Simulation summary

Ta8Mo (I4/mmm), neutral interstitial C atom, 27-atom cell, μ_i = μ_i(pure element) | r2SCAN+SOC (remark: doubtful: it includes the strain energy of another functional's geometry) | defect formation energy: -1.2 eV
Zr3Ni4Sb2As2 (Fmm2), neutral interstitial Li atom, 33-atom cell, μ_i = μ_i(pure element) | TM (remark: doubtful: it includes the strain energy of another functional's geometry) | defect formation energy: -1.3 eV
LaAgOSe (P4/nmm), (100) surface, t_film = 10.2 Å | LDA (remark: doubtful: it includes the strain energy of another functional's geometry) | surface energy: 1.0 J/m²
K2NH5 (Cm) | LDA | volume: 14 Å³ per atom
Ca2Cu2Ga, slab model of the (100) surface, roughly 8 Å in thickness, outermost Ca sites occupied by Cd | r2SCAN | density of states within about 0.2 eV of the Fermi level: 0.495 states/eV per atom
NbRh (P4/mmm), Na substituting for Nb, 1 in 16 | HSE06 (remark: doubtful: it includes the strain energy of another functional's geometry) | substitution energy: 2.5 eV
WCoNi2Si5 (P3m1), (11-20) surface, t_film = 3.7 Å | r2SCAN | density of states within about 0.2 eV of the Fermi level: 0.592 states/eV per atom
Ga7NiSb8 (Fmm2), dopants on nearby sites | PBEsol (remark: doubtful) | interaction energy of the pair (negative for attraction): -0.196 eV